Simulation summary

## Ca6Pt5RhF24 in P-1, (10-1) surface
r2SCAN results
surface energy per unit area: 0.48 J/m²

## TiCF7 in P21
r²SCAN+U+rVV10 results
magnetization M: 0.00 μB per atom

## Sc2MgO4 in Cmc21
a learned potential results
MLIP-relaxed energy of the most stable alternative polymorph from a structure search relative to the MLIP-relaxed crystal: -39 meV/atom

## Ta3SrO4 in Ama2
r2SCAN results
magnetization M: 0.00 μB per atom

## Nb6La4O19 in I23
r2SCAN results
volumetric mass density: 6.22 g/cm³
energy above the lowest-energy combination of other phases: 100 meV/atom
cohesion energy: 6.92 eV/atom
density of states at the Fermi energy: 0.09 per eV per atom

## MoB2O6 in Cm
r2SCAN results
computed E_g: 2.84 eV

## Y2Zr2O7 in Amm2
r2SCAN results
mean atomic volume: 12.8 Å3/atom

## MnCuO2 in C2/c
r²SCAN+U results
elastic shear modulus: 44 GPa
Young's modulus of elasticity: 120 GPa

## Cs2Hg2TeS2 in Amm2
r²SCAN+rVV10 results
magnetization M: 0.00 μB per atom

## La2O3 in R-3c
r2SCAN results
elastic shear modulus: 42 GPa
Young's modulus of elasticity: 110 GPa

## Ga4FeNaO8 (100) surface in Pm
r²SCAN+U results
remark: may be polar
surface energy per unit area: 1.37 J/m²

## Mo2ZrO7 in P21/c
r²SCAN+rVV10 results
volumetric mass density: 5.66 g/cm³
energy above the lowest-energy combination of other phases: 48 meV/atom
cohesion energy: 6.38 eV/atom
density of states at the Fermi energy: 0.23 per eV per atom

## Mo3VNa2K2O12 in P4mm, spin-restricted
r2SCAN results
E_f: -2.26 eV/atom

## Sb4As2Te3 in P-3m1, (0001) surface
r²SCAN+D4 results
IP: 4.65 eV

## AlCr5C4 in P63/mmc
PBEsol results
magnetization M: 0.20 μB per atom

## BaCr5Fe3 in P-3m1
r2SCAN results
mean atomic volume: 17.4 Å3/atom